BeSrSiO4 in P63, no. 173, temperature: 1200 | PET-MAD corrected by r2SCAN, by heating in classical dynamics | temperature of its mean structure's first change of symmetry in dynamics under a potential corrected by DFT: 488 K